We ran binary-encounter-Bethe (BEB) theory on G0W0 levels//ωB97X-D3(BJ) on gaseous Si(OMe)3(OtBu) (name: (tert-butoxy)trimethoxysilane) (remark: not checked against measurements) and found that its k_ion (Maxwellian electrons, kBT = 2 eV) is 4.2e-16 m³/s, its k_ion (Maxwellian electrons, kBT = 3 eV) is 4.2e-15 m³/s, its k_ion (Maxwellian electrons, kBT = 5 eV) is 3.2e-14 m³/s and its k_ion (Maxwellian electrons, kBT = 10 eV) is 1.9e-13 m³/s.

We ran binary-encounter-Bethe (BEB) theory on G0W0 levels//ωB97X-D3(BJ) on gaseous GaCl2Br (name: bromodichlorogallium) (remark: not checked against measurements) and found that its k_ion (Maxwellian electrons, kBT = 2 eV) is 2.4e-16 m³/s, its k_ion (Maxwellian electrons, kBT = 3 eV) is 2.4e-15 m³/s, its k_ion (Maxwellian electrons, kBT = 5 eV) is 1.8e-14 m³/s and its k_ion (Maxwellian electrons, kBT = 10 eV) is 9.4e-14 m³/s.

When gaseous RuO2(OH) (name: hydroxodioxoruthenium) is calculated with binary-encounter-Bethe (BEB) theory on G0W0 levels//ωB97X-D3(BJ) (remark: not checked against measurements), the k_ion (Maxwellian electrons, kBT = 2 eV) is 1.5e-16 m³/s, the k_ion (Maxwellian electrons, kBT = 3 eV) is 1.4e-15 m³/s, the k_ion (Maxwellian electrons, kBT = 5 eV) is 1e-14 m³/s and the k_ion (Maxwellian electrons, kBT = 10 eV) is 5.9e-14 m³/s.

When gaseous Ru(allyl)(CO)3 (name: (allyl)tricarbonylruthenium) is calculated with binary-encounter-Bethe (BEB) theory on G0W0 levels//ωB97X-D3(BJ) (remark: not checked against measurements), the k_ion (Maxwellian electrons, kBT = 2 eV) is 8.7e-16 m³/s, the k_ion (Maxwellian electrons, kBT = 3 eV) is 5.6e-15 m³/s, the k_ion (Maxwellian electrons, kBT = 5 eV) is 3.2e-14 m³/s and the k_ion (Maxwellian electrons, kBT = 10 eV) is 1.6e-13 m³/s.